Simulation summary

With EAM (force field), we obtain for μ-Ta₇Ni₆ a wavenumber of the lowest-lying optical phonon at the Brillouin zone centre (negative if imaginary) of 31.93 cm^-1. Calculations on ZrPdSn (space group No. 194) with SevenNet-0 (machine-learned potential) yield a wavenumber of the lowest-lying optical phonon at the Brillouin zone centre (negative if imaginary) of 62.35 cm^-1. With EAM (force field), we obtain for MgAg₂Cu (space group No. 225) a wavenumber of the lowest-lying optical phonon at the Brillouin zone centre (negative if imaginary) of 116.4 cm^-1. Calculations on Co₃Pt₄Cu (space group No. 123) with MACE-MPA-0 (machine-learned potential) yield a wavenumber of the lowest-lying optical phonon at the Brillouin zone centre (negative if imaginary) of 52.61 cm^-1. Calculations on Co₄Pt₃Ni (space group No. 71) with DFT-PBEsol yield a wavenumber of the lowest-lying optical phonon at the Brillouin zone centre (negative if imaginary) of 97.07 cm^-1. With DFT-PBEsol, we obtain for Tl2HgBr4 (space group C2/m) a wavenumber of the lowest-lying optical phonon at the Brillouin zone centre (negative if imaginary) of 20.98 cm^-1, a one-third of the trace of the high-frequency dielectric tensor of 5.500 and a static refractive index n(0) averaged over directions of 2.345. Calculations on MoRh₅Ga₄ (space group No. 123) with PET-OMAD-S (machine-learned potential) yield a wavenumber of the lowest-lying optical phonon at the Brillouin zone centre (negative if imaginary) of 58.09 cm^-1. With MACE-MPA-0 (machine-learned potential), we obtain for Fe₆Ga (space group No. 166) a wavenumber of the lowest-lying optical phonon at the Brillouin zone centre (negative if imaginary) of 143.3 cm^-1. Calculations on Fe₅PtPdNi₃ (space group No. 38) with EAM (force field) yield a wavenumber of the lowest-lying optical phonon at the Brillouin zone centre (negative if imaginary) of 88.60 cm^-1. With DFT-PBEsol, we obtain for La₃BiSe₂ (space group No. 164) a wavenumber of the lowest-lying optical phonon at the Brillouin zone centre (negative if imaginary) of 74.35 cm^-1. With DFT (r2SCAN), we obtain for Ag₃ZnAl₆ (space group No. 164) a wavenumber of the lowest-lying optical phonon at the Brillouin zone centre (negative if imaginary) of 28.37 cm^-1. With DFT-PBEsol, we obtain for MgCuZn₂Se₄ (space group No. 121) a wavenumber of the lowest-lying optical phonon at the Brillouin zone centre (negative if imaginary) of 68.52 cm^-1. Calculations on ordered NbW₀.₈Mo₀.₂ (space group No. 123) with DFT-PBEsol yield a wavenumber of the lowest-lying optical phonon at the Brillouin zone centre (negative if imaginary) of 47.22 cm^-1. With SevenNet-l3i5+D3(BJ) (machine-learned potential), we obtain for Sn₂PtS₆ (space group No. 12) a wavenumber of the lowest-lying optical phonon at the Brillouin zone centre (negative if imaginary) of 62.51 cm^-1. With DFT-PBEsol, we obtain for WCu₄Al₃ (space group No. 123) a wavenumber of the lowest-lying optical phonon at the Brillouin zone centre (negative if imaginary) of 79.73 cm^-1. Calculations on Sc₄IrCu₂Zn (space group No. 166) with MACE-MPA-0 (machine-learned potential) yield a wavenumber of the lowest-lying optical phonon at the Brillouin zone centre (negative if imaginary) of 72.59 cm^-1. With PET-OMAD-S (machine-learned potential), we obtain for Ta₃Cu₂Al₃ (space group No. 156) a wavenumber of the lowest-lying optical phonon at the Brillouin zone centre (negative if imaginary) of 83.12 cm^-1. Calculations on Mn₆Rh₅Pd (space group No. 65) with DFT (r2SCAN) yield a wavenumber of the lowest-lying optical phonon at the Brillouin zone centre (negative if imaginary) of 106.0 cm^-1. Calculations on BaHAt (space group No. 129) with DFT-PBEsol yield a wavenumber of the lowest-lying optical phonon at the Brillouin zone centre (negative if imaginary) of 50.71 cm^-1. With EAM (force field), we obtain for Co₂Ni₂Cu₃ (space group No. 166) a wavenumber of the lowest-lying optical phonon at the Brillouin zone centre (negative if imaginary) of 54.78 cm^-1. With DFT-PBEsol, we obtain for MnCo₃ (space group No. 187) (remark: doubtful) a wavenumber of the lowest-lying optical phonon at the Brillouin zone centre (negative if imaginary) of 134.8 cm^-1. With DFT-PBEsol, we obtain for Cs₂SrPb₂Se₄ (space group No. 12) a wavenumber of the lowest-lying optical phonon at the Brillouin zone centre (negative if imaginary) of 27.32 cm^-1. Calculations on MgAg₂TiS₄ (space group No. 82) with PET-OMAD-S (machine-learned potential) yield a wavenumber of the lowest-lying optical phonon at the Brillouin zone centre (negative if imaginary) of 43.67 cm^-1. With DFT-PBEsol, we obtain for Y₄AlCl₅ (space group No. 12) a wavenumber of the lowest-lying optical phonon at the Brillouin zone centre (negative if imaginary) of 50.69 cm^-1. With PET-OMat-S (machine-learned potential), we obtain for Rh₈Sn (space group No. 139) a wavenumber of the lowest-lying optical phonon at the Brillouin zone centre (negative if imaginary) of 114.8 cm^-1. With PET-OMat-S (machine-learned potential), we obtain for CdHg₃ZnTe₅ (space group No. 160) a wavenumber of the lowest-lying optical phonon at the Brillouin zone centre (negative if imaginary) of 18.57 cm^-1. With DFT-PBEsol, we obtain for LaY2Cu (space group P4/mmm) a wavenumber of the lowest-lying optical phonon at the Brillouin zone centre (negative if imaginary) of 77.24 cm^-1. With DFT-PBEsol, we obtain for Zr3RhNi2Ga3 (space group P-62m) a wavenumber of the lowest-lying optical phonon at the Brillouin zone centre (negative if imaginary) of 125.1 cm^-1. Calculations on Mg₂HfPt₃ (space group No. 164) with SevenNet-l3i5 (machine-learned potential) yield a wavenumber of the lowest-lying optical phonon at the Brillouin zone centre (negative if imaginary) of 12.43 cm^-1. Calculations on La2Ni2Ga (space group C2/c) with PET-OMat-S (machine-learned potential) yield a wavenumber of the lowest-lying optical phonon at the Brillouin zone centre (negative if imaginary) of 55.66 cm^-1. Calculations on Al₂B₃P₄As (space group No. 160) with DFT-PBEsol yield a wavenumber of the lowest-lying optical phonon at the Brillouin zone centre (negative if imaginary) of 71.30 cm^-1. Calculations on Ir₄Ni (space group No. 87) with DFT-PBEsol yield a wavenumber of the lowest-lying optical phonon at the Brillouin zone centre (negative if imaginary) of 131.8 cm^-1.